Calculated properties

With r2SCAN, we obtain for the carbon-germanium pair (C_{Si}–Ge_{Si}) in β-silicon nitride [P6_3/m] (defect charge -1, C1 point symmetry) (remark: the defect has a further local mode, which wasn't calculated) a mean distance from C to 3 N neighbours (for the defect's C) of 1.445 Å and a net spin moment of 1 μB.